Computed values

According to SOGGA, FeSeO in P21/c has a computed bandgap energy of 0.3 eV.
According to r2SCAN, Sr2NiO4 in I4/mmm (spins alternating (101) planes) has a computed bandgap energy of 0.0 eV.
According to r²SCANh+SOC, antiperovskite Ba3SnO in Pm-3m (-1.5% biaxial strain in the (001) plane) has a computed bandgap energy of 0.5 eV.
At the PBEsol level, tetragonal MgLaIrGe2 in I-4m2 (+2.4% uniaxial strain along [001]) shows a computed bandgap energy of 0.0 eV.
According to DD-r²SCANH, fluorite CaF2 (+1% uniaxial strain along [111], other dimensions held) has a computed bandgap energy of 12.6 eV. Experimentally, unstrained CaF2 (Fm-3m) has a band gap of 12.5 eV.
At the optB88-vdW level, monoclinic C2P2O6S2 in C2/c (at 6 GPa) shows a computed bandgap energy of 1.9 eV.
According to HSE06, trigonal MgCd5Te6 in P3m1 (on the lattice of MgZn5Te6) has a computed bandgap energy of 2.3 eV.
According to HSE06, L10 TiIr (+5.4% shear strain between [001] and [100]) has a computed bandgap energy of 0.0 eV. Experiment gives unstrained TiIr (phase not stated) a band gap of 0 eV (a metal, no gap).